{"formula": "SrMg4Ga4", "sg": "P42/nmc", "xc": "r2SCAN", "permittivity at 633 nm (ε1)": -6.4, "permittivity at 633 nm (ε2)": 36}
{"formula": "ScPd6Au", "sg": "P4/mmm, No. 123", "xc": "r2SCAN", "states at Fermi level with spin-orbit coupling [per eV per atom]": 0.85}
{"formula": "Co2CrGa", "sg": "P4/mmm, No. 123", "xc": "r2SCAN", "mean spins with what they induce (Co) [μB]": 0.88, "mean spins with what they induce (Cr) [μB]": 1.61}
{"formula": "Hf2NbSn", "sg": "P4/mmm, No. 123", "xc": "r2SCAN", "states at the Fermi level per eV per atom of its element (Hf 5d)": 0.61, "states at the Fermi level per eV per atom of its element (Nb 4d)": 0.90, "states at the Fermi level per eV per atom of its element (Sn 5s)": 0.009, "states at the Fermi level per eV per atom of its element (Sn 5p)": 0.11}